We ran PW91 on the (100) surface of orthorhombic OSW in Cmmm, #65 (6.9 Å film) and found that its DOS within ~0.2 eV of E<sub>F</sub> is 0.784 states/eV per atom.
In experiments on Pd (fcc, Fm-3m), the mean surface energy is 2.1 J/m². When the (0001) surface of hcp palladium in P6<sub>3</sub>/mmc, #194 (6.8 Å film) is calculated with PET-OMAD-S (machine-learned potential), the surface formation energy is 1.5 J/m².
When InSe (R3m) is measured, the band gap is 1.25 eV (γ, single crystal, 298 K, PL peak energy, exfoliated multilayer flake about 20 nm thick, photoluminescence). We ran PBE+D3(BJ) on rhombohedral indium monoselenide and found that its calculated width of the largest electronic gap close to E<sub>F</sub> is 0.281 eV and its calculated ε(lowest unoccupied) − ε(highest occupied) is 0.281 eV.
We ran r²SCAN on the (010) surface of monoclinic intermetallic Ag<sub>2</sub>Ni<sub>3</sub>Sn<sub>2</sub> in Cm, #8 (10.0 Å film) and found that its workfunction is 4.5 eV.
When a Sn atom occupying an In lattice site in a sheet of indium monotelluride (1 in 18) is calculated with HSE06, the calculated width of the largest electronic gap close to E<sub>F</sub> is 1.323 eV, the calculated ε(lowest unoccupied) − ε(highest occupied) is 0.333 eV, the total magnetization of the cell is 1 Bohr magnetons and the maximum site-projected spin moment is 0.146 Bohr magnetons.
We ran LDA+U on Ba2SrCaTi4O12 in I4/mmm (remark: doubtful: it includes the strain energy of another functional's geometry) and found that its BaSrTi<sub>2</sub>O<sub>6</sub>–BaCaTi<sub>2</sub>O<sub>6</sub> mixing energy (P4/mmm endmembers as reference) is 0.904 meV/atom.
When neutral antisite Zn on the Cd sublattice (site 3 of 3) in trigonal ordered Cd<sub>0.5</sub>Zn<sub>0.5</sub>S in P3m1, #156 (36-atom cell, from the pure elements) is calculated with LDA (remark: doubtful: it includes the strain energy of another functional's geometry), the ΔE<sub>f</sub> is -0.5 eV.
In experiments on LaZn5 (P6/mmm), a = 5.43, c = 4.23 Å (Zn5Ca type). When hexagonal intermetallic LaZn<sub>5</sub> in P6/mmm, #191 is calculated with GGA-PBEsol, the cell length a is 5.366 Å, the lattice constant c is 4.191 Å, the density ρ is 7.400 g/cm3, the avg. NN distance r<sub>NN</sub> is 2.688 Å and the average nearest-neighbor distance around Zn (CN = 6) is 2.621 Å.